{"formula": "monoclinic GaAl4As3Sb2", "sg": "No. 8", "case": "Si incorporated on the Sb sublattice (site 1 of 2), 1 out of 6", "xc": "r2SCAN meta-GGA", "cell parameter a [angstrom]": 7.116, "b [angstrom]": 4.112, "lattice parameter c [angstrom]": 17.21, "average distance from the impurity site to the 4 nearest atoms [angstrom]": 2.416, "relative change in volume per atom [%]": -1.967}
{"formula": "triclinic GaAlAs2", "sg": "No. 1", "case": "Hg incorporated on the Ga sublattice (site 1 of 3), 1 out of 6", "xc": "DFT-LDA", "cell parameter a [angstrom]": 3.948, "b [angstrom]": 6.586, "lattice parameter c [angstrom]": 10.56, "average distance from the impurity site to the 4 nearest atoms [angstrom]": 2.560, "relative change in volume per atom [%]": 1.603}
{"formula": "tetragonal MgZn4O5", "sg": "No. 119", "case": "Al incorporated on the Zn sublattice (site 2 of 2), 25% Al doping", "xc": "r2SCAN meta-GGA", "cell parameter a [angstrom]": 3.201, "lattice parameter c [angstrom]": 23.20, "average distance from the impurity site to the 4 nearest atoms [angstrom]": 1.829, "relative change in volume per atom [%]": 0.301}
{"formula": "Ta4NbC5", "sg": "R-3m", "case": "W substituting for Ta (site 1 of 2), 8.33% W", "xc": "DFT (PBE)", "cell parameter a [angstrom]": 3.162, "lattice parameter c [angstrom]": 38.76, "average distance from the impurity site to the 6 nearest atoms [angstrom]": 2.229, "relative change in volume per atom [%]": -0.464}
{"formula": "trigonal TiW3C2N2", "sg": "No. 156", "xc": "DFT (PBEsol)", "cell parameter a [angstrom]": 2.884, "lattice parameter c [angstrom]": 11.23}
{"formula": "cubic ZrPtGe", "sg": "No. 216", "case": "Ag incorporated on the Pt sublattice, 1 out of 8", "xc": "DFT (PBEsol)", "cell parameter a [angstrom]": 6.146, "average distance from the impurity site to the 8 nearest atoms [angstrom]": 2.686, "relative change in volume per atom [%]": 0.609}
{"formula": "GeSi5N8", "sg": "R-3m", "case": "S substituting for N (next to 4 Si), 1 in 16", "xc": "DFT (PBEsol)", "cell parameter a [angstrom]": 5.615, "lattice parameter c [angstrom]": 13.86, "average distance from the impurity site to the 4 nearest atoms [angstrom]": 2.194, "relative change in volume per atom [%]": 5.131}
{"formula": "rhombohedral ZnHgSTe", "sg": "No. 160", "xc": "DFT (PBE)", "cell parameter a [angstrom]": 4.316, "lattice parameter c [angstrom]": 20.93}
{"formula": "NbWTe4", "case": "sheet, under +3% of biaxial strain in its plane", "xc": "DFT (PBE)", "cell parameter a [angstrom]": 3.713, "b [angstrom]": 6.434, "thickness t measured between outermost atomic centres [angstrom]": 3.710}
{"formula": "tetragonal KLaSn2O6", "sg": "No. 123", "xc": "DFT (PBE)", "cell parameter a [angstrom]": 4.098, "lattice parameter c [angstrom]": 8.266, "ρ_calc [g/cc]": 6.118, "mean distance to the closest neighbouring atom [angstrom]": 2.211, "average nearest-neighbor distance around K (CN = 12) [angstrom]": 3.044}
{"formula": "rhombohedral ZrTa4C5", "sg": "No. 166", "case": "Mo incorporated on the Zr sublattice, 1 out of 4", "xc": "r2SCAN meta-GGA", "cell parameter a [angstrom]": 3.177, "lattice parameter c [angstrom]": 39.00, "average distance from the impurity site to the 6 nearest atoms [angstrom]": 2.276, "relative change in volume per atom [%]": -1.050}
{"formula": "tetragonal Zr2Ga", "sg": "No. 140", "case": "Zn incorporated on the Ga sublattice, 1 out of 8", "xc": "DFT (PBEsol)", "cell parameter a [angstrom]": 6.632, "lattice parameter c [angstrom]": 5.373, "average distance from the impurity site to the 10 nearest atoms [angstrom]": 2.818, "relative change in volume per atom [%]": -0.203}
{"formula": "monoclinic SnGeSi10", "sg": "No. 8", "xc": "DFT (PBEsol)", "cell parameter a [angstrom]": 17.11, "b [angstrom]": 3.920, "lattice parameter c [angstrom]": 7.845}
{"formula": "Pt2Rh", "sg": "P-3m1", "xc": "DFT (PBE)", "cell parameter a [angstrom]": 2.778, "lattice parameter c [angstrom]": 6.785, "ρ_calc [g/cc]": 18.06, "mean distance to the closest neighbouring atom [angstrom]": 2.743, "smallest interatomic separation [angstrom]": 2.743}
{"formula": "quaternary Heusler VFeCoAl", "sg": "F-43m", "xc": "r2SCAN meta-GGA", "cell parameter a [angstrom]": 5.693}
{"formula": "monoclinic SnGe10Si", "sg": "No. 6", "xc": "DFT-LDA", "cell parameter a [angstrom]": 6.962, "b [angstrom]": 4.018, "lattice parameter c [angstrom]": 9.837}
{"formula": "ScIn3O6", "sg": "R3", "xc": "DFT (PBE)", "cell parameter a [angstrom]": 5.523, "lattice parameter c [angstrom]": 14.71}
{"formula": "L11 NiCu", "sg": "No. 166", "case": "Au incorporated on the Cu sublattice, 25% Au doping", "xc": "DFT (PBEsol)", "cell parameter a [angstrom]": 2.537, "lattice parameter c [angstrom]": 12.49, "average distance from the impurity site to the 12 nearest atoms [angstrom]": 2.541, "relative change in volume per atom [%]": 7.692}
{"formula": "trigonal HfZrVN3", "sg": "No. 164", "case": "Ti incorporated on the Zr sublattice, 16.7% Ti doping", "xc": "DFT (PBE)", "remark": "doubtful: the cells may differ in a second way, such as a distortion that only some of them made, so their differences needn't come from the stated change", "cell parameter a [angstrom]": 3.153, "lattice parameter c [angstrom]": 15.04, "average distance from the impurity site to the 6 nearest atoms [angstrom]": 2.245, "relative change in volume per atom [%]": -0.869}
{"formula": "tetragonal HgIn2", "sg": "No. 139", "case": "Cd incorporated on the In sublattice, 5.56% Cd doping", "xc": "DFT (PBEsol)", "cell parameter a [angstrom]": 3.504, "lattice parameter c [angstrom]": 12.01, "average distance from the impurity site to the 12 nearest atoms [angstrom]": 3.284, "relative change in volume per atom [%]": -0.277}
{"formula": "alpha-quartz GeO2", "case": "Bi incorporated on the Ge sublattice, 11.1% Bi doping", "xc": "DFT (PBEsol)", "cell parameter a [angstrom]": 5.189, "lattice parameter c [angstrom]": 5.734, "average distance from the impurity site to the 4 nearest atoms [angstrom]": 2.108, "relative change in volume per atom [%]": 5.138}
{"formula": "Ga4Te2SeS", "sg": "P3m1", "case": "Hg substituting for Ga (site 3 of 4), 25% Hg", "xc": "PBE+D3(BJ)", "cell parameter a [angstrom]": 4.010, "lattice parameter c [angstrom]": 15.75, "average distance from the impurity site to the 4 nearest atoms [angstrom]": 2.540, "relative change in volume per atom [%]": 3.227}
{"formula": "trigonal HfNbAlC", "sg": "No. 164", "xc": "DFT (PBE)", "cell parameter a [angstrom]": 3.193, "lattice parameter c [angstrom]": 14.17}
{"formula": "rhombohedral Zr3NbC4", "sg": "No. 166", "xc": "DFT (PBEsol)", "cell parameter a [angstrom]": 3.260, "lattice parameter c [angstrom]": 31.98}